DFT results

Q: What does B3LYP give for a neutral S vacancy in Hg2SO4 (space group P2/c) (28-atom cell)?
A: The calculated gap between filled and empty levels is 2.405 eV.

Task: estimate the PBEsol result for a substitutional Hf dopant in Pd (space group Fm-3m) (1 in 27).
Answer: density of states within about 0.4 eV of the Fermi level 1.429 states/eV per atom

Q: What does v2-sregTM give for a (101) slab of BaPbCl4 (space group P4/mmm) (16.3 Å film)?
A: The ionization energy is 7.1 eV.

Q: What does SCAN+rVV10 give for As replacing Pt in Cr3Si-type Mo3Pt (1 in 8)?
A: The density of states within about 0.4 eV of the Fermi level is 0.880 states/eV per atom.